amorphous In-Ga-O with In:Ga = 1:5, O atom (bonded to 2 In and 2 Ga; 3.21 Å from the defect) at an O vacancy (charge 0; the missing O was bonded to 1 In and 2 Ga; nearest metals Ga at 1.5 Å, In at 1.8 Å, Ga at 2.3 Å, Ga at 3.2 Å and Ga at 3.4 Å); HSE06 on r²SCAN geometries (remark: such values missed their lab check; a learned potential made the glass); C_Q(¹⁷O): -2.00 MHz
amorphous In-Ga-Zn oxide (In:Ga:Zn = 1:4:1), O atom (bonded to 1 In and 2 Ga; 2.78 Å from the defect) at an O vacancy (charge 0; the missing O was bonded to 1 In and 2 Ga; nearest metals Ga at 1.3 Å, In at 1.9 Å, Ga at 2.0 Å, Zn at 3.3 Å and Ga at 3.4 Å); r2SCAN (remark: such values missed their lab check; a learned potential made the glass; the sign means little, as η is near 1); C_Q(¹⁷O): -3.57 MHz; asymmetry ηQ of the quadrupole coupling tensor: 1
a-Ga2O3, O atom (bonded to 3 Ga; 3.61 Å from the defect) at interstitial H (charge -1; as a hydroxyl; nearest metals Ga at 2.4 Å, Ga at 2.4 Å, Ga at 2.5 Å, Ga at 3.0 Å and Ga at 3.2 Å); r2SCAN (remark: such values missed their lab check; a learned potential made the glass; metals trap two of the electrons); C_Q(¹⁷O): 5.37 MHz; asymmetry ηQ of the quadrupole coupling tensor: 0.74
amorphous In-Zn-O with In:Zn = 5:1, O atom (bonded to 4 In; 2.70 Å from the defect) at an O vacancy with one H 3.7 Å away (charge -1; as H on metal; the missing O was bonded to 3 In; the metals nearest to the vacant site are In at 1.9 Å, In at 2.0 Å, In at 2.4 Å, In at 2.7 Å and Zn at 4.0 Å); HSE06 on r²SCAN geometries (remark: such values missed their lab check; a learned potential made the glass; the structure isn't a minimum in HSE06; it may ionize in a larger cell; metals trap two of the electrons, and in HSE06 such forms are almost never as stable as charge +1); C_Q(¹⁷O): -2.76 MHz
amorphous In-Ga-O with In:Ga = 1:2, O atom (bonded to 1 In and 1 Ga at 1.81 to 2.07 Å), pristine structure from quench run 4; HSE06 on r²SCAN geometries (remark: such values missed their lab check; a learned potential made the glass); C_Q(¹⁷O): -6.07 MHz
amorphous In-Zn-O with In:Zn = 2:1, O atom (bonded to 2 In and 2 Zn; 2.65 Å from the defect) at an O vacancy (charge 0; the missing O was bonded to 3 In and 1 Zn; nearest metals In at 1.2 Å, In at 2.2 Å, In at 2.4 Å, Zn at 2.6 Å and In at 3.6 Å); HSE06 on r²SCAN geometries (remark: such values missed their lab check; a learned potential made the glass; it may ionize in a larger cell); C_Q(¹⁷O): 2.74 MHz
amorphous Ga-Zn-O with Ga:Zn = 5:1, O atom (bonded to 3 Ga; 2.63 Å from the defect) at interstitial H (charge -1; as H on metal; nearest metals Ga at 1.5 Å, Ga at 2.4 Å, Ga at 2.6 Å, Ga at 3.0 Å and Ga at 3.1 Å); r2SCAN (remark: such values missed their lab check; a learned potential made the glass; usually not the lowest form at this charge); C_Q(¹⁷O): 5.86 MHz; asymmetry ηQ of the quadrupole coupling tensor: 0.18
amorphous Ga-Zn-O with Ga:Zn = 2:1, O atom (bonded to 1 Ga and 2 Zn; 3.16 Å from the defect) at an O vacancy (charge +2; the missing O was bonded to 3 Ga; nearest metals Ga at 1.9 Å, Ga at 1.9 Å, Ga at 2.1 Å, Ga at 3.2 Å and Zn at 3.5 Å); r2SCAN (remark: such values missed their lab check; a learned potential made the glass; includes a lasting rearrangement of the glass); C_Q(¹⁷O): 5.43 MHz; asymmetry ηQ of the quadrupole coupling tensor: 0.15